Computed values

When a freestanding (100)-oriented brookite (Pbca) TiO2 film 10 cation layers thick (Miller indices referred to a 9.2 × 5.4 × 5.1 Å cell, clean surface) is calculated with r2SCAN+rVV10 (remark: not checked against measurements; rough), the E(triplet) − E(singlet) is 3.1 eV.

We ran ωB97M-V//ωB97X-D3(BJ) on gaseous ZnEt(OiPr) (name: ethyl(isopropoxo)zinc) and found that its energy change of the cation on relaxation from the neutral geometry is -0.38 eV.

When Ru(EtCp)(dmpd) adsorbed on Ru(10-11) (dmpd: 2,4-dimethylpentadienyl) is calculated with optB88-vdW//rev-vdW-DF2 (remark: the same calculation in rev-vdW-DF2 missed its lab check on binding energies), the harmonic ΔG_ads at 200 °C, 10 Pa is -0.45 eV, the harmonic ΔG_ads at 300 °C, 10 Pa is -0.16 eV and the harmonic ΔG_ads at 400 °C, 10 Pa is 0.13 eV.

We ran HSE06 on a Ti-on-Hf substitution (TiHf) in m-HfO2 (remark: this charge state isn't settled) and found that its dNN(Ti–O) at q = -2 is 2.13 Å and its distance of the Ti atom from the lattice site, charge -2 is 0.06 Å.

We ran ωB97M-V//ωB97X-D3(BJ) on gaseous Si(SH)3 (name: tris(sulfanyl)silicon) and found that its Si 3p character of the excess-electron orbital in the relaxed anion is 39 %, its S 3p character of the excess-electron orbital in the relaxed anion is 30 %, its Si 3s character of the excess-electron orbital in the relaxed anion is 23 %, its H 1s character of the excess-electron orbital in the relaxed anion is 5 % and its root-mean-square orbital radius r_rms of the excess electron (relaxed anion) is 2.1 Å.

When an unsupported (111) nanosheet comprising 2 cationic layers of orthorhombic Pbcn-ZrO2 (Miller indices referred to a 5.0 × 5.6 × 5.2 Å cell, clean surface) is calculated with HSE06 on r2SCAN+rVV10 geometries (remark: not checked against measurements; the Pbcn crystal isn't quite a minimum; it may have no barrier to the lower form; only metastable), the E_surf (mean of both faces) is 1.19 J m-2, the energy with respect to the bulk monoclinic (P21/c) phase is 1007.8 meV per cation and the magnitude of the vacuum-level step across the film is 0.00 eV.

When acetylacetone (enol) adsorbed on bare bixbyite Y2O3(111) (coverage 0.52 per nm², reacted: split into C5H7O2 (on Y) and H (on O), 1 O-H bond opened) is calculated with r2SCAN+rVV10 (remark: other products may be lower), the reactive adsorption energy E_ads vs. gas-phase adsorbate (more negative = stronger binding) is -3.44 eV.

We ran r2SCAN on r2SCAN+rVV10 geometries on the reaction P-O + H2 → P-H + H-O of one molecule with one P-O bond in phosphosilicate glass with one P to eight Si (modelled as Si32P4O74) (at one 1.55 Å bond picked as typical, with the attacked P bonded to 4 O, and the leaving O to 1 P and 1 Si at an angle of 145° to the bond) (remark: barely checked against measurements; the glass is a bond-switching model; probably about 0.2 eV too low, to judge by coupled cluster on molecules; the highest of 2 saddles; the H passes by way of another atom; a higher saddle may lie on the way) and found that its ETS (vs. free gas + empty glass) is 2.33 eV and its activation barrier ΔE‡ referenced to the molecule's most stable precursor state at the bond is 2.07 eV.

We ran scalar-relativistic r2SCAN on a single gas-phase pair of neutral W and Ir atoms (projectile: Ir, target: W at rest, energy: lab frame, scattering: classical, potential: repulsive part, state: lowest found) (remark: not checked against measurements) and found that its nuclear stopping cross section at 205 eV is 523 eV Å², its nuclear stopping cross section at 614 eV is 1090 eV Å², its nuclear stopping cross section at 2046 eV is 2220 eV Å² and its nuclear stopping cross section at 6137 eV is 3950 eV Å².

We ran ωB97M-V//ωB97X-D3(BJ) on the gas-phase reaction HfCpCl3 + Si(OCH3)(OSiH3)3 → Hf(CH3O)CpCl2 + SiCl(OSiH3)3 (second reactant: a molecular model of a methoxy group; surface modeled: silica) (remark: another of the model's groups binds in the highest saddle, which may lie too low) and found that its Eckart-barrier tunneling enhancement factor at the highest saddle point at 100 °C is 0.72, its Eckart-barrier tunneling enhancement factor at the highest saddle point at 200 °C is 0.75, its Eckart-barrier tunneling enhancement factor at the highest saddle point at 300 °C is 0.78 and its Eckart-barrier tunneling enhancement factor at the highest saddle point at 400 °C is 0.80.

We ran r2SCAN ΔSCF on an O atom (neighbours Ga at 1.85 Å (which has 4 O), In at 2.15 Å (6 O), In at 2.18 Å (6 O); 3.21 Å from the defect) at an O vacancy (charge 0; the missing O was bonded to 2 In and 1 Ga; nearest metals Ga at 1.6 Å, In at 1.9 Å, In at 2.6 Å, In at 3.5 Å and In at 3.7 Å) in a-InGaZnO (In:Ga:Zn = 3:1:1) (remark: not checked against measurements; a learned potential made the glass; it may ionize in a larger cell) and found that its oxygen 1s core-level binding energy minus its mean value in the film without defects is 0.50 eV.

We ran rev-vdW-DF2 on Ni in place of one Al atom in the top plane of the Al-terminated θ-CuAl2(001) surface (remark: this method missed its lab check on pure metals) and found that its ΔE_subst with ferromagnetic Ni(s) as source and Al(s) as sink is -0.05 eV and its energy of segregation from the corresponding site 4.7 Å deep to this site (negative if favorable) is -0.03 eV.

When P2* dissociation into 2 P* on the Si-terminated (112) surface of tetragonal MoSi2 is calculated with RPBE//rev-vdW-DF2 (remark: not checked against measurements; the surface itself rearranges), the reaction energy for separately adsorbed reactants and products is -0.25 eV.

When the reactant complex of the gas-phase abstraction Pt(acac)2 + OH → Pt(CH3C(O)CHC(CH2)O)(acac) + H2O (doublet; acac: acetylacetonate) is calculated with PW6B95-D3(BJ)//ωB97X-D3(BJ) (remark: not checked against measurements), the relative enthalpy at 298 K (vs. separated reactants) is -27.9 kJ mol⁻¹.

When the reaction SiHCl3* → SiCl3* + H* on Si-terminated IrSi(011) (axes b < a < c) is calculated with harmonic transition-state theory on RPBE//rev-vdW-DF2, the log10 kb (s⁻¹ per site, unit coverages) at 300 °C is 2.4 and the log10 of the reaction probability per incident gas molecule at 300 °C is -7.6.

We ran ωB97M(2)//PBE0-D3(BJ) on the gas-phase reaction NiCl2(py) → NiCl2 + pyridine (py: pyridine) (remark: this method missed its lab check) and found that its bond dissociation enthalpy, ΔH_298 is 138.2 kJ mol⁻¹.

We ran rev-vdW-DF2//r2SCAN+rVV10 on Zr(NMe2)4 adsorbed on Si(100)-(2×1), with one Cl on each dimer atom (molecularly adsorbed at 0.85 per nm²) (remark: not checked against measurements; the gap nearly closes, so it's sensitive to the cell and method; at best metastable, as a reacted form is lower in r2SCAN+rVV10) and found that its adsorption energy, negative when adsorption is favourable is -0.56 eV.

When H interstitial in 10:1:1 (In:Ga:Zn) amorphous In-Ga-Zn oxide (charge state -1, H–In bond lengths 1.89, 1.95 and 2.44 Å, nearest H–O distance 2.43 Å) is calculated with r2SCAN (remark: a learned potential made the glass; this method's wavenumbers just missed their lab check), the highest harmonic wavenumber of H is 1556 cm⁻¹ and the H Bader charge is -0.48 e.

When CHC adsorbed on Si-terminated MnP-type RhSi(011) (axes b < a < c) is calculated with r2SCAN+rVV10//rev-vdW-DF2 (remark: the same calculation in rev-vdW-DF2 missed its lab check), the reaction energy of formation from gaseous CH4 and gaseous H2 is 3.56 eV.

When Co(Me-amd)2 adsorbed on Co/Si-terminated CoSi(100) (Me-amd: N,N'-dimethylacetamidinate) is calculated with optB88-vdW//rev-vdW-DF2 (remark: the same calculation in rev-vdW-DF2 missed its lab check on binding energies), the harmonic ΔG_ads at 200 °C, 10 Pa is -2.92 eV, the harmonic ΔG_ads at 300 °C, 10 Pa is -2.53 eV and the harmonic ΔG_ads at 400 °C, 10 Pa is -2.13 eV.

We ran PBEsol on r2SCAN+rVV10 geometries on perovskite CaTiO3:Hf (7 Hf_Ti per 8 f.u.) (one quasi-random supercell, stress: none, space group: P-1, pseudocubic axes: a ≤ b ≤ c) (remark: this method missed its lab check) and found that its ε∞,aa is 4.59, its relative permittivity at optical frequencies for E ∥ b is 4.64 and its electronic (ion-clamped) permittivity along c is 4.66.

We ran ωB97M-V//ωB97X-D3(BJ) on the H-loss channel forming SbH2⁻ in DEA to gaseous SbH3 (remark: not checked against measurements) and found that its thermochemical onset at 0 K is 1.46 eV.

When the cleavage of the Sn–O bond by HF in water for the Sn(OH)2F-OSn(OH)3 cluster model of SnO2 (3 additional explicit H₂O, etchant at 1 mol L⁻¹, path starting with binding of the new group at the metal center) is calculated with ωB97M-V/SMD//B3LYP-D4 (remark: this method missed its lab check; includes the metal's uptake of water; the metal may hold too few waters; forms with a further bridge, which can be much lower, were left out), the reactant complex (RC) electronic energy relative to infinitely separated reactants is -163.2 kJ mol⁻¹, the electronic energy of the first transition state (Sn–F bond formation with 2 hydrogen transfers) with respect to the isolated reactants is -142.1 kJ mol⁻¹, the Eel(intermediate) − Eel(separated reactants) with the bond intact and a new non-H2O ligand on the metal is -198.9 kJ mol⁻¹ and the relative electronic energy of the product complex (separated reactants set to zero) is -182.9 kJ mol⁻¹.

We ran LAK on r2SCAN geometries on SiGe:Bi (F-43m, N_Bi = 8.7×10²⁰ cm⁻³, 3.7% of Ge sites) (non-SOC calculation, ordered alloy host at its undoped r2SCAN lattice constants, periodic neutral impurity array) (remark: not checked against measurements) and found that its electron Fermi energy (EF − Ec) from the unperturbed host band structure at the same carrier concentration is 0.252 eV and its rigid-band density of states at the Fermi level of the undoped host at the same electron concentration is 5.5e+21 per eV per cm³.